Computed values

At the DFT-r2SCAN level, Li2SeO4·H2O (space group P21) shows a d33,max of 16.0 pC/N, a largest e33 over all crystal orientations of 0.77 C/m², a largest transverse piezoelectric stress coefficient e31,f of a film clamped in plane of 0.45 C/m², a g33,max of 234.0 mV m/N, a (e31,f²/ε)_max of 4.4 GPa and a maximum shear piezoelectric coefficient of 15.6 pC/N.